Calculated properties

- As5In3O12 (I-43m): r²SCAN+rVV10 G 42 GPa, elastic modulus 109 GPa
- CCr2GaMn (P4/mmm): r²SCAN G 77 GPa, elastic modulus 190 GPa